film of orthorhombic CaTi$_{2}$O$_{4}$(021) on orthorhombic BaAg$_{2}$(011) by r²SCAN+rVV10 → work of separation 1.59 J/m^2, shortest nearest-neighbor distance across the interface 2.55 Å, Φ(film) − Φ(substrate) 1.54 eV
film of monoclinic SrSiO$_{3}$(11$\bar{1}$) on orthorhombic Ba$_{2}$ZnSb$_{2}$(010) by r²SCAN+rVV10 → work of separation 0.468 J/m^2, shortest nearest-neighbor distance across the interface 2.52 Å, interfacial dipole energy 0.152 eV
film of tetragonal HgCdTe$_{2}$(100) [zincblende (110)] on orthorhombic Bi$_{2}$S$_{3}$(100) by r²SCAN+rVV10 → work of separation 0.220 J/m^2, shortest nearest-neighbor distance across the interface 2.71 Å, interfacial dipole energy 0.00857 eV
film of tetragonal Ti$_{5}$Si$_{4}$(001) on body-centered cubic W(100) by r²SCAN+rVV10 → work of separation 5.29 J/m^2, shortest nearest-neighbor distance across the interface 2.47 Å, Φ(film) − Φ(substrate) -0.387 eV
film of trigonal BaMg$_{2}$Sb$_{2}$(0001) on hexagonal BN(0001) by r²SCAN+rVV10 → work of separation 0.308 J/m^2, shortest nearest-neighbor distance across the interface 3.10 Å, interfacial dipole energy 0.877 eV
film of bct In(101) on hexagonal Mo$_{2}$GaC(0001) by r²SCAN+rVV10 → work of separation 3.24 J/m^2, shortest nearest-neighbor distance across the interface 2.79 Å, Φ(film) − Φ(substrate) -0.776 eV
film of tetragonal TaO$_{2}$(100) on H-phase Ti$_{2}$AlN(0001) by r²SCAN+rVV10 → work of separation 3.93 J/m^2, shortest nearest-neighbor distance across the interface 2.13 Å, Φ(film) − Φ(substrate) -0.923 eV
film of hexagonal BN(0001) on rhombohedral AlF$_{3}$(10$\bar{1}$1) by r²SCAN+rVV10 → work of separation 0.173 J/m^2, shortest nearest-neighbor distance across the interface 2.74 Å, interfacial dipole energy -0.161 eV
film of tetragonal NdOBr(001) on tetragonal CdSnP$_{2}$(100) by r²SCAN+rVV10 → work of separation 0.408 J/m^2, shortest nearest-neighbor distance across the interface 3.21 Å, interfacial dipole energy 0.166 eV
film of cubic BaMoO$_{3}$(110) on cubic La$_{2}$O$_{3}$(110) by r²SCAN+rVV10 (remark: this method failed a lab check: work of separation) → work of separation 1.07 J/m^2
F-43m YNiSb(100) on Fm-3m NaI(100) by r²SCAN+rVV10 → work of separation 0.903 J/m^2, shortest nearest-neighbor distance across the interface 2.79 Å, interfacial dipole energy 1.25 eV
film of tetragonal CuInS$_{2}$(110) on tetragonal BaTiO$_{3}$(110) by r²SCAN+rVV10 → work of separation 1.21 J/m^2, shortest nearest-neighbor distance across the interface 2.25 Å, interfacial dipole energy 1.28 eV
film of trigonal HfTe$_{2}$(0001) on hexagonal Ru(0001) by r²SCAN+rVV10 → work of separation 1.41 J/m^2, shortest nearest-neighbor distance across the interface 2.60 Å, Φ(film) − Φ(substrate) -0.213 eV
film of cubic TaN(100) on monoclinic LuNbO$_{4}$(110) by r²SCAN+rVV10 (remark: this method failed a lab check: work of separation) → work of separation 1.47 J/m^2
film of orthorhombic K$_{2}$SO$_{4}$(100) on tetragonal SnO$_{2}$(101) by r²SCAN+rVV10 → work of separation 0.563 J/m^2, shortest nearest-neighbor distance across the interface 2.09 Å, interfacial dipole energy -1.20 eV
film of monoclinic Gd$_{3}$BiO$_{3}$(100) on cubic BaSnO$_{3}$(110) by r²SCAN+rVV10 → work of separation 2.14 J/m^2, shortest nearest-neighbor distance across the interface 2.14 Å, interfacial dipole energy -1.15 eV